Computed values

Compound; Symmetry; Case; Functional; Remark; Result
trigonal Nb2O9Pb4; No. 164; under an applied pressure of 2 GPa; SCAN; -; atomic volume 15.5 A^3/atom
rhombohedral GeMg2O6Ti; No. 146; -; MACE-MPA-0 (machine-learned potential); -; "c44 69.95 GPa; νH 0.278; longitudinal wave speed cL in a polycrystal 7.932 km/s; transverse acoustic velocity vT in polycrystalline form 4.401 km/s; Debye temperature from elastic wave velocities 669.6 K"
Mg4PbP2Sb2; P4/mmm; -; MACE-MPA-0 (machine-learned potential); without LO-TO splitting; highest optical phonon frequency at Γ 380 cm⁻¹
trigonal Ba2MnO6Sn; No. 164; -; GGA-PBE; -; atomic volume 15.9 A^3/atom
rhombohedral In6Se; No. 166; -; MACE-MPA-0 (machine-learned potential); -; atomic volume 36.4 A^3/atom
orthorhombic BO4P; No. 23; -; HSE06@PBE; -; calculated energy band gap 7.97 eV
monoclinic Ag5In4Sn; No. 8; under biaxial strain of +2% in the (010) plane, other dimensions fixed; GGA-PBEsol; doubtful; strain-induced change in total energy 7.373 meV per atom
NbCo2Pt; P4/mmm; -; r²SCAN; -; magnetic moment per atom 0.23 Bohr magnetons per atom
orthorhombic FeNiPt2; No. 65; -; GGA-PBE; -; "DOS within ~0.4 eV of EF 1.149 states/eV per atom; highest spin moment of any atom 2.928 μB"
Bi2RuFeO6; R3; +2.4% uniaxial strain along [0001]; GGA-PBEsol; -; magnetic moment per atom 0.39 Bohr magnetons per atom
monoclinic Li5Se5Ta; No. 12; -; GGA-PBE; -; "density 4.273 g/cc; mean distance to the closest neighbouring atom 2.570 Å; length of lattice vector a 12.93 Å; b 5.081 Å; c 7.624 Å; conventional unit cell angle β 108.6 deg"
Pb2BiNbO6; Pmm2; -; GGA-PBEsol; -; atomic volume 16.7 A^3/atom